Calculated properties

rev-vdW-DF2 gives ordered AuAlSe1.5S0.5 (space group P1) (remark: doubtful: it includes the strain energy of another functional's geometry) an excess enthalpy over a mechanical mixture of P2/c AuAlS2 and P2/c AuAlSe2 of 7.534 meV per atom.